First-principles data

transition-state theory on optB88-vdW//r2SCAN+rVV10 (no better than guessing on published processes) gives the initial uptake of Mo(CO)6 after the inhibitor aniline (100 Pa; a full layer wherever it stays) on bare W(110) versus amorphous Si3N4 with 4.3 NH2 and 4.3 NH per nm² (precursor at 10 Pa) (remark: r2SCAN+rVV10 missed its lab check on sticking probabilities; first steps on ideal surfaces, not a film's selectivity; one patch of a glass that a learned potential made; the slab has a lower form; this approach missed its lab check on selectivity; uptake on W(110) may be too high) a lg of the substrate-to-substrate uptake rate ratio, W(110) divided by Si3N4, T = 150 °C of 10.4, a lg of the substrate-to-substrate uptake rate ratio, W(110) divided by Si3N4, T = 250 °C of 9.2 and a lg of the substrate-to-substrate uptake rate ratio, W(110) divided by Si3N4, T = 350 °C of 8.4.